Q: What does r²SCAN give for Cd2BaO3 (Immm) (remark: without LO-TO splitting)?
A: The highest optical phonon frequency at Γ is 412 1/cm.

Task: estimate the PET-OMat-S (machine-learned potential) result for LaBaNO (R3m) (remark: doubtful: the cell is unstable against strain in DFT).
Answer: polycrystalline shear modulus in the Voigt-Reuss-Hill approximation 19.49 GPa, E_Hill 54.30 GPa, c11 137.1 GPa, c12 67.88 GPa, c13 49.90 GPa and c33 151.0 GPa

Task: estimate the HSE06 result for Zn4SnTe5 (Imm2).
Answer: calculated band gap 1.44 eV

Task: estimate the PET-OMAD-S (machine-learned potential) result for Zn3CdO4 (R3m) (under 3 GPa).
Answer: lowest zone-center optical phonon frequency (negative if imaginary) 39.12 1/cm

Q: What does PBEsol give for alpha-zirconium monosilicide?
A: The resistivity ρ at 300 K is 19.1 μΩ cm.
As measured, it has a resistivity of 49.4 μΩ cm (B27).

Task: estimate the PET-OMat-S+D3(BJ) (machine-learned potential) result for AlGaIn2Sb3As (P1).
Answer: E_form -0.09 eV atom⁻¹

Task: estimate the LDA result for Mg3NBi (Pm-3m).
Answer: lowest zone-center optical phonon frequency (negative if imaginary) 143.5 1/cm

Q: What does r²SCAN give for D019 Ir3Mo?
A: The density of states within about 0.4 eV of the Fermi energy is 0.615 states/eV per atom.

Q: What does r²SCAN+SOC give for BiAcNa2Se4 (P2/m)?
A: The calculated minimum direct band gap is 1.660 eV.

Task: estimate the AM05 result for SnZr2Pb3O9 (P3m1) (remark: doubtful: it includes the strain energy of another functional's geometry).
Answer: E_form -2.12 eV atom⁻¹

Task: estimate the PET-OMAD-S (machine-learned potential) result for Al3AsSb2 (P-4m2).
Answer: K_0 55 GPa

Task: estimate the HSE06 result for BaSiSe3 (C2/m).
Answer: mean Si–neighbor distance (4 nearest neighbors) 2.266 Å